| crystal | symmetry | system | method | strain normal to the (0001) plane [%] |
|---|---|---|---|---|
| SrCu intermetallic | R-3m | (0001)-plane biaxial strain: +0.75% | DFT-r2SCAN | -0.457 |